DFT results

Formula	Case	Method	Remark	Energy of the heaped or upright form relative to the flat-lying form [eV]
4-atom molybdenum nucleus on the clean monoclinic WO₃(001) surface	before reaction with the surface	rev-vdW-DF2	the same calculation in r2SCAN+rVV10 missed its lab check; an atom lies within the surface; may include a change of the surface itself; the two forms lie at unlike depths, so it's no preference of shape	0.29